Relaxed structures from a DFT study of a Si vacancy near the interface of HfO2/SiO2 on Si(110)

They can include metastable forms and reference structures, such as a clean host or a free molecule. Learned potentials proposed many of the starting structures, and made any amorphous part.

A periodic cell (H8Hf68O260Si243, charge -2), relaxed in HSE06:
579
Lattice="10.8885 11.549 0 -10.8885 11.549 0 -0.6497 0.8591 35.8661" pbc="T T T"
Si 2.442 5.86 0.217
Si 2.454 17.409 0.217
Si -4.106 7.964 0.33
Si 6.752 7.997 0.284
Si -8.288 9.858 0.29
Si 2.593 9.877 0.283
Si -2.84 17.561 0.302
Si -2.797 5.991 0.394
Si 1.22 7.914 0.35
Si -2.933 10.043 0.362
Si 7.949 10.054 0.368
Si -4.093 15.517 0.361
Si 6.827 15.517 0.425
Si 1.219 19.462 0.354
Si -4.35 11.928 0.53
Si -2.749 13.604 0.532
Si -8.265 13.697 0.488
Si 2.652 13.697 0.525
Si -9.602 11.774 0.605
Si 1.28 11.791 0.587
Si 6.568 11.956 0.579
Si 8.185 13.617 0.605
Si 1.167 15.497 0.583
Si 1.16 3.964 0.688
Si 3.977 5.98 2.081
Si 3.992 17.508 2.125
Si 5.343 7.925 2.194
Si -5.498 7.886 2.257
Si -0.124 7.923 2.312
Si -6.934 9.776 2.259
Si 3.948 9.833 2.257
Si -1.52 9.856 2.294
Si -5.503 15.622 2.274
Si 5.431 15.621 2.349
Si -1.524 17.536 2.292
Si -0.137 19.472 2.305
Si -1.517 21.418 2.293
Si -1.479 5.966 2.385
Si -5.667 11.751 2.404
Si -6.911 13.721 2.372
Si -1.424 13.654 2.437
Si 3.995 13.742 2.432
Si -0.077 0.183 2.488
Si -1.383 2.127 2.518
Si -0.091 11.73 2.467
Si 5.265 11.788 2.467
Si -0.166 15.612 2.467
Si -0.1 4.067 2.644
Si 2.644 5.989 4.093
Si 2.625 17.538 4.136
Si -4.167 7.845 4.24
Si 1.23 7.894 4.232
Si 6.641 7.909 4.171
Si -8.29 9.798 4.213
Si -2.869 9.813 4.224
Si 2.599 9.805 4.212
Si 8.021 9.819 4.225
Si -4.224 11.733 4.246
Si -4.218 15.627 4.236
Si -2.869 17.551 4.216
Si 1.221 19.442 4.226
Si -9.602 11.744 4.339
Si 1.277 11.744 4.321
Si 6.743 11.794 4.316
Si -8.292 13.713 4.254
Si -2.89 13.676 4.265
Si 2.574 13.715 4.297
Si 1.234 15.645 4.327
Si 6.76 15.627 4.301
Si -2.715 5.955 4.38
Si 8.151 13.724 4.428
Si 1.306 4.102 4.53
Si 3.905 6.004 6.084
Si -5.573 7.887 6.123
Si 5.29 7.897 6.093
Si -6.924 9.805 6.137
Si -1.518 9.824 6.149
Si 3.964 9.831 6.137
Si -5.597 11.751 6.138
Si -5.631 15.614 6.116
Si -1.52 17.541 6.143
Si 3.951 17.524 6.113
Si -0.145 7.913 6.16
Si 10.727 11.734 6.181
Si -0.158 11.753 6.164
Si 5.316 11.76 6.172
Si -6.962 13.665 6.163
Si -1.513 13.686 6.183
Si 3.969 13.697 6.18
Si -0.157 15.622 6.227
Si 5.334 15.615 6.169
Si -0.137 19.442 6.155
Si -1.517 21.356 6.152
Si -1.256 5.849 6.308
Si -1.249 2.273 6.353
Si 0.601 4.085 6.87
Si 2.299 5.815 7.842
Si -8.594 13.86 7.861
Si -4.238 7.868 8.043
Si 1.239 7.916 8.04
Si 6.595 7.891 8.028
Si -9.646 11.75 8.02
Si 1.235 11.753 8.029
Si -4.28 15.606 8.038
Si -2.916 17.532 8.031
Si -2.823 5.982 8.065
Si -8.301 9.827 8.06
Si -2.917 9.817 8.061
Si 2.588 9.832 8.06
Si 7.971 9.805 8.064
Si -4.268 11.756 8.055
Si 6.673 11.778 8.079
Si -2.907 13.689 8.094
Si 2.584 13.688 8.081
Si 8.075 13.689 8.133
Si 1.219 15.605 8.144
Si 6.698 15.605 8.083
Si 2.59 17.517 8.069
Si 1.239 19.454 8.061
Si 10.681 11.755 9.846
Si -0.035 4.066 9.873
Si -1.441 5.935 9.945
Si 3.713 5.856 9.868
Si 5.132 7.817 9.88
Si -5.633 7.891 9.948
Si -0.154 7.896 9.94
Si -0.203 11.731 9.854
Si -5.736 11.827 9.891
Si -7.193 13.766 9.851
Si -5.681 15.579 9.933
Si -1.489 17.55 9.891
Si -6.981 9.829 10.013
Si -1.536 9.808 9.959
Si 3.908 9.829 10.014
Si 5.275 11.753 9.972
Si -1.499 13.676 9.998
Si 3.906 13.691 10.025
Si 5.33 15.58 10.005
Si 3.928 17.481 10.03
Si -0.149 19.47 9.955
Si -1.537 21.378 9.963
Si -1.444 2.19 10.05
Si -0.175 15.624 10.06
Si 6.618 7.845 11.714
Si -9.786 11.741 11.73
Si 1.113 11.735 11.734
Si -4.108 15.573 11.736
Si -2.798 6.007 11.803
Si -4.198 7.877 11.782
Si 1.221 7.861 11.847
Si -4.3 11.804 11.764
Si -8.57 13.749 11.799
Si 2.364 13.718 11.843
Si 6.866 15.572 11.811
Si -2.855 17.538 11.755
Si 2.482 5.902 11.922
Si 2.498 9.836 11.94
Si 7.974 9.795 11.888
Si -8.389 9.853 11.941
Si -2.912 9.854 11.883
Si 6.657 11.771 11.852
Si -2.839 13.618 11.935
Si 1.235 19.416 11.861
Si 0.934 4.065 12.044
Si 8.11 13.597 11.979
Si 2.537 17.489 11.974
Si 1.022 15.618 12.11
Si -7.09 13.892 13.546
Si -5.554 15.647 13.489
Si 5.369 15.649 13.521
Si 5.338 7.989 13.641
Si -5.762 11.992 13.559
Si 5.131 11.971 13.595
Si 3.829 13.891 13.591
Si 4.02 5.991 13.735
Si -0.115 7.787 13.743
Si -5.533 8.013 13.666
Si -6.817 9.93 13.711
Si 4.066 9.914 13.713
Si -0.171 11.71 13.662
Si -0.118 19.327 13.743
Si -0.17 23.251 13.669
Si -1.624 5.985 13.809
Si -1.451 9.695 13.781
Si -1.648 17.534 13.755
Si 4.059 17.55 13.786
Si -1.454 21.222 13.786
Si -1.689 1.899 14.104
Si -0.451 3.981 14.126
Si -1.709 13.447 14.06
Si -0.478 15.536 14.109
O -9.702 11.812 14.663
O 1.176 11.856 14.66
H -4.993 12.233 14.782
H -2.591 6.223 14.918
O 6.31 8.319 14.932
H 5.832 12.213 14.858
H -2.619 17.741 14.867
O -4.59 8.34 14.978
O -7.628 14.321 15.088
O 3.283 14.328 15.124
O 3.461 5.469 15.238
O 0.785 7.841 15.16
O -2.181 9.351 15.234
O -5.293 15.511 15.164
O 5.622 15.509 15.197
O 0.769 19.35 15.167
O -2.18 20.87 15.24
O -7.075 9.741 15.345
O 3.818 9.691 15.347
O 3.495 17.025 15.284
O -2.655 13.025 15.381
O 8.227 13.006 15.403
O 0.195 15.767 15.636
O 0.229 4.216 15.656
Si -6.822 15.581 15.792
Si 4.097 15.583 15.827
Si -3.643 9.239 15.911
Si 7.236 9.211 15.896
O -4.066 10.797 16.12
O 6.821 10.77 16.117
Si -9.688 11.515 16.232
Si 1.214 11.537 16.224
O 0.378 10.166 16.405
O 0.37 21.689 16.408
Si 0.875 8.634 16.545
Si 0.877 20.16 16.544
Si -3.286 12.142 16.603
Si 7.595 12.116 16.612
Si -7.49 9.902 16.867
Si 3.403 9.901 16.864
O -8.252 11.331 16.941
O 2.663 11.343 16.902
O -10.42 12.692 17.002
O 0.495 12.707 17.01
O 2.38 20.211 17.147
Si -0.148 4.492 17.181
O 2.368 8.682 17.172
Si -0.169 16.038 17.169
O -3.699 8.504 17.341
O 7.156 8.473 17.324
O -1.523 16.92 17.346
O -1.5 5.378 17.359
O -6.883 15.475 17.393
O 4.035 15.471 17.424
O -4.36 12.981 17.511
O 6.521 12.951 17.527
O 8.761 11.634 17.638
O -2.119 11.666 17.632
O -0.086 8.021 17.667
O -0.07 19.548 17.676
O -0.484 3.167 18.043
O 1.039 5.247 17.992
O -0.494 14.713 18.032
O 1.017 16.792 17.98
O -6.407 9.901 18.075
O 4.48 9.91 18.077
Si 0.461 1.924 18.385
Si 0.464 13.483 18.394
O -3.846 5.886 18.645
O -3.858 17.429 18.645
Si -2.257 5.752 18.708
Si -2.269 17.299 18.7
O -8.969 13.856 18.995
O 1.919 13.87 19.008
Si 6.51 13.349 19.1
Si -4.377 13.358 19.089
O -1.919 7.327 19.166
Hf -4.039 7.942 19.156
Si -0.421 8.005 19.22
O -1.93 18.875 19.151
Hf -4.051 19.488 19.151
Si -0.426 19.539 19.224
O -3.588 14.72 19.339
O 7.291 14.718 19.339
Hf -7.252 15.264 19.306
Hf 3.642 15.264 19.328
Hf -1.775 11.142 19.475
Hf 9.117 11.13 19.48
O -0.115 1.01 19.633
Si 1.234 5.547 19.588
Si -6.679 9.482 19.634
Si 4.205 9.487 19.634
O -0.114 12.567 19.637
Si 1.22 17.076 19.581
O -6.119 7.91 19.664
O 4.759 7.913 19.658
O -5.887 13.614 19.728
O 2.82 5.572 19.821
O 5.005 13.603 19.75
O 2.805 17.105 19.811
O -3.18 9.63 19.87
O 7.703 9.623 19.864
O 0.576 6.99 19.974
O -0.524 9.443 19.957
O -3.633 12.17 19.956
O 7.265 12.169 19.97
O 0.559 18.515 19.983
O -0.526 20.976 19.963
O -1.908 4.986 20.092
O -8.166 9.791 20.129
O 2.72 9.8 20.132
O -1.912 16.542 20.087
O 0.564 4.382 20.479
O 0.551 15.911 20.474
O -5.888 16.327 20.486
O 5.004 16.339 20.497
Hf -3.908 4.555 20.718
O -5.665 10.141 20.703
O 5.221 10.14 20.704
Hf -3.913 16.106 20.714
O -4.199 6.724 21.013
O -4.214 18.27 21.009
Hf -9.285 13.012 21.053
Hf 1.604 13.015 21.063
O -7.899 14.497 21.107
O 2.995 14.495 21.126
Hf 4.471 6.639 21.398
Hf 4.49 18.198 21.414
O -1.864 11.296 21.521
O 9.026 11.279 21.526
Hf -3.984 10.765 21.575
Hf 6.903 10.758 21.576
O -7.723 12.03 21.779
O 3.164 12.03 21.792
Hf -0.803 4.662 21.922
Hf -0.808 16.228 21.92
O 3.08 7.967 22.022
O -10.174 11.199 21.981
O 0.712 11.2 21.983
Hf 4.585 13.646 21.966
Hf -6.308 13.654 21.952
O 3.09 19.519 22.028
O -1.351 7.46 22.1
Hf -8.412 9.998 22.133
Hf 2.477 9.997 22.138
O -4.512 14.614 22.056
O 6.38 14.614 22.062
O -1.36 18.988 22.102
Hf -0.906 9.444 22.221
Hf -0.911 20.975 22.223
O -2.823 5.031 22.52
O -2.834 16.578 22.518
O -3.109 9.217 22.583
O -5.237 12.011 22.615
O 5.654 12.001 22.622
O -3.111 20.755 22.581
O -1.449 2.88 22.695
O -1.445 14.444 22.7
O 1.007 2.155 22.813
O 3.389 5.579 22.786
Hf -3.161 7.129 22.804
O 1.009 13.703 22.822
O 3.397 17.131 22.791
Hf -3.177 18.671 22.806
O 0.938 8.786 22.94
O 0.938 20.328 22.932
O 0.503 5.557 22.99
O 0.516 17.105 22.982
O -5.288 7.401 23.102
O 5.589 7.395 23.102
Hf -0.757 12.435 23.235
Hf 10.134 12.423 23.229
Hf 1.773 6.98 23.446
Hf 1.779 18.528 23.446
O -7.137 14.44 23.704
O 3.752 14.44 23.715
Hf -3.321 14.464 23.745
Hf 7.57 14.452 23.747
O -7.112 10.023 23.754
O 3.778 10.016 23.759
O -1.107 10.5 23.885
O -2.658 12.541 23.886
O 8.233 12.528 23.89
O -1.104 22.037 23.885
O -4.916 16.231 24.454
O 5.97 16.232 24.455
Hf -6.881 16.387 24.52
Hf 4.006 16.384 24.526
Hf -6.02 8.494 24.617
Hf 4.869 8.486 24.62
O -4.617 10.127 24.63
O 6.275 10.117 24.634
Hf -5.927 11.682 24.564
Hf 4.966 11.672 24.573
O -2.56 6.717 24.749
Hf -8.983 13.844 24.726
Hf 1.909 13.841 24.734
O 3.324 7.106 24.831
O -4.839 13.42 24.805
O 6.048 13.416 24.801
O -2.565 18.263 24.75
O 3.326 18.661 24.833
O -10.691 12.695 25.002
O 0.198 12.695 25.008
O 2.09 4.274 25.261
O -7.763 12.33 25.25
O 3.131 12.324 25.258
O 2.085 15.822 25.266
O 0.689 6.801 25.363
Hf -2.619 10.537 25.406
Hf 8.273 10.534 25.407
O 0.686 18.346 25.36
O -2.947 3.519 25.645
O -2.943 15.069 25.645
Hf -3.746 5.448 26.011
O -5.029 7.087 25.997
O -1.217 9.193 25.981
Hf -3.746 16.991 26.016
O -5.03 18.633 26.001
O -1.21 20.74 25.985
Hf -1.092 7.321 26.115
Hf -1.094 18.867 26.114
O -1.983 12.013 26.47
O 8.905 12.011 26.472
O -6.396 9.225 26.589
O 4.497 9.224 26.599
O -5.652 11.802 26.627
O 5.249 11.804 26.636
O 3.899 5.407 26.651
Hf -4.444 13.888 26.746
Hf 6.435 13.9 26.743
O 3.892 16.958 26.653
Hf 1.76 5.671 26.799
Hf 1.755 17.221 26.802
O -9.287 13.602 26.882
O 1.603 13.598 26.887
Hf -10.981 12.073 27.049
O -3.534 9.868 27.08
O 7.357 9.858 27.077
Hf -0.092 12.068 27.052
O -6.473 14.108 27.215
O 4.408 14.114 27.215
O -2.304 6.131 27.323
O -2.304 17.678 27.326
O -9.153 10.835 27.375
O 1.739 10.832 27.383
Hf -7.64 12.353 27.41
Hf 3.253 12.35 27.414
O -4.651 15.815 27.417
O 6.226 15.828 27.409
Hf -6.437 7.334 27.457
Hf 4.458 7.332 27.466
O 0.151 4.682 27.573
O 2.444 7.533 27.612
O 0.149 16.226 27.577
O 2.439 19.087 27.608
Hf -5.19 10.209 27.907
Hf 5.709 10.203 27.916
O -0.134 7.431 27.983
O -0.133 18.974 27.98
Hf 1.124 9.036 28.287
Hf 1.118 20.589 28.278
Hf -6.484 15.734 28.433
Hf 4.403 15.737 28.442
O -0.421 1.766 28.476
O 2.465 4.551 28.469
O -0.487 10.45 28.499
O -4.034 13.139 28.497
O 6.84 13.197 28.51
O -0.421 13.313 28.475
O 2.464 16.101 28.473
O -0.489 22.011 28.493
Hf 1.04 3.05 28.709
Hf 1.04 14.598 28.71
O -5.554 8.505 28.926
O 5.35 8.498 28.938
Hf -1.116 5.684 28.985
O -6.604 11.437 29.009
O 4.292 11.438 29.014
Hf -1.113 17.232 28.987
O -5.979 17.611 29.032
O 4.901 17.617 29.032
O -8.253 13.383 29.265
O 2.638 13.383 29.266
O -2.621 4.618 29.726
O -2.807 11.285 29.705
O 8.051 11.301 29.658
O -2.622 16.175 29.734
Si -1.373 22.202 29.85
Si -1.333 10.659 29.878
Si -3.557 12.694 29.964
Si 7.323 12.713 29.961
O 0.206 4.362 30.131
O 1.755 8.946 30.087
O 0.203 15.904 30.137
O 1.744 20.503 30.08
O -6.197 14.841 30.326
O 4.675 14.852 30.348
O -1.672 20.736 30.354
O -1.577 9.21 30.455
O -1.17 6.755 30.641
Hf -5.518 7.238 30.636
Hf 5.371 7.221 30.646
Hf -6.776 12.689 30.593
Hf 4.113 12.692 30.594
O -2.548 13.747 30.627
O 8.348 13.742 30.634
O -1.155 18.308 30.643
O -0.415 11.536 30.864
O -4.851 12.45 30.889
O 6.037 12.463 30.895
O -0.482 23.048 30.887
O -3.658 7.623 31.006
Si -2.7 3.744 31.073
Si -2.704 15.293 31.076
O -3.659 19.118 31.061
Si -2.093 7.919 31.246
Si -2.096 19.466 31.229
O -6.89 8.405 31.372
O 4 8.385 31.384
Si 2.408 8.482 31.514
Si 2.407 20.041 31.503
O 0.437 2.325 31.607
O 0.458 13.888 31.644
Si 0.069 3.908 31.701
Si 0.071 15.466 31.712
Si -5.684 15.592 31.727
Si 5.21 15.607 31.742
O -6.041 17.139 31.703
O 4.869 17.158 31.708
O 1.802 7.046 31.941
O -4.086 15.453 31.881
O 6.808 15.456 31.877
O 1.815 18.598 31.928
O -1.481 4.091 32.103
O -7.564 11.773 32.129
O 3.328 11.781 32.133
Si -11.097 12.466 32.136
Si -0.181 12.471 32.144
O -1.483 15.636 32.107
O 1.128 4.655 32.657
O 2.023 9.527 32.666
O 1.125 16.224 32.665
O 2.011 21.075 32.661
O -1.928 8.264 32.812
O -6.443 14.656 32.829
O -1.863 19.889 32.769
O -1.562 12.671 32.949
O 4.47 14.692 32.871
O 9.321 12.707 32.967
Si -8.584 11.035 33.15
O -9.991 11.808 33.085
O 0.906 11.805 33.11
Si 1.303 6.184 33.207
Si 2.317 11.035 33.156
Si 1.311 17.755 33.203
O -0.174 6.584 33.68
O -0.164 18.169 33.672
Si -1.276 7.653 34.138
Si -1.274 19.238 34.107
O 2.281 6.395 34.493
Si -1.867 12.711 34.533
Si -6.506 14.619 34.466
Si 4.423 14.643 34.507
O 2.294 17.971 34.488
Si 9.024 12.712 34.554
O -8.126 10.941 34.707
O 2.779 10.945 34.712
H 5.215 8.83 34.948
O -2.639 11.338 34.929
O 8.206 11.356 34.914
O -2.693 14.046 34.941
O -8.051 14.639 34.934
O -5.73 15.965 34.949
O -2.44 18.459 34.899
O -2.397 6.878 34.992
H -5.655 8.754 35.003
O -0.553 8.823 34.988
O -5.823 13.251 35.011
O 8.255 14.064 35.017
O 2.881 14.645 34.983
O 5.191 15.987 35.005
O -0.569 20.379 35.007
O 5.112 13.278 35.051
O -0.429 1.185 35.244
O -0.438 12.832 35.235
H -0.403 16.178 35.291
H -0.508 4.672 35.474
